We ran r2SCAN+D4 with independent particles and HSE06's gap on ordered Hf0.5Ti0.5S2 [P-3m1] and found that its spread of the onset of absorption between polarisations is 0.26 eV.
When BaNaHI [P4/nmm] is calculated with r2SCAN+rVV10, the density is 3.56 g/cm³, the energy above competing phases is 124 meV/atom, the cohesive energy is 2.77 eV/atom and the states at Fermi level is 0.15 per eV per atom.
We ran r2SCAN on AlMgKF6 [Imma] and found that its energy of formation is -3.71 eV/atom.
We ran r2SCAN+rVV10 on KYTe2 [R-3m] and found that its theoretical band gap is 1.61 eV.
We ran r2SCAN on NaTeO2F [Pnma] and found that its density is 4.53 g/cm³, its energy above competing phases is 112 meV/atom and its cohesive energy is 3.68 eV/atom.
We ran HSE06 on NbCsB2O6 [Pmn21] and found that its theoretical least direct gap is 5.08 eV.
We ran r2SCAN on Nb2C [P-3m1] and found that its plasma energy in r2SCAN is 3.12 eV, its resistivity at 300 K of a square wire 8 nm wide in r2SCAN is 51.9 μΩ cm, its phonon-limited resistivity at 77 K by Ziman's formula in r2SCAN is 2.51 μΩ cm, its rise of the phonon-limited resistivity with temperature at 300 K in r2SCAN is 0.41 % per K, its Drude lifetime of the electrons at 300 K in r2SCAN is 21.6 fs and its ratio of the highest to the lowest resistivity by direction in r2SCAN is 1.19.
When AgCs2I5 [Pm] is calculated with r2SCAN+rVV10, the theoretical Kane energy of the transition across the least direct gap is 0.00 eV.
We ran r2SCAN on ordered Hf0.5Zr0.5RuH3 [Amm2] and found that its net moment is 0.00 μB/atom.
When Pd2Sr2N [Pmmm] is calculated with r2SCAN, the theoretical band gap is 0.00 eV.
When TiCuSi [Pnma] is calculated with r2SCAN+rVV10, the density is 5.72 g/cm³, the energy above competing phases is -40 meV/atom, the cohesive energy is 5.21 eV/atom and the states at Fermi level is 0.55 per eV per atom.
We ran r2SCAN+rVV10 on AgDy3SiSe7 [P63] (temperature: 300) and found that its lattice thermal conductivity in its best direction at 300 K by the Boltzmann equation in r2SCAN is 1.57 W/(m K), its mean lattice thermal conductivity with one isotope of each element at 300 K by the Boltzmann equation in r2SCAN is 1.14 W/(m K), its share of the heat-carrying phonons' scattering that is by four-phonon collisions at 300 K by the Boltzmann equation in r2SCAN is 8 %, its free path beyond which half of the heat is carried at 300 K by the Boltzmann equation in r2SCAN is 15.7 nm, its lattice thermal conductivity along a at 300 K by the Boltzmann equation in r2SCAN is 0.90 W/(m K) and its lattice thermal conductivity along b at 300 K by the Boltzmann equation in r2SCAN is 0.90 W/(m K).